First-principles data

a-Al₂O₃ with an OH site density of 7.2 sites/nm², reaction [C6H6N]* + GaCl3 → Cl* + [C6H6N]GaCl2 at a full inhibitor layer of aniline (bound by aniline + OH* → C6H6N* + H2O; 4.5 per nm²), 1.11 nm² cell
functional: r²SCAN+rVV10
remark: an unconfirmed saddle; one patch of a glass that a learned potential made; the slab has a lower form
reacting Ga-N distance at the transition state: 2.73 Å
reacting Cl-Al distance at the transition state: 3.19 Å
reacting Ga-Cl distance at the transition state: 2.29 Å
reacting N-Al distance at the transition state: 1.85 Å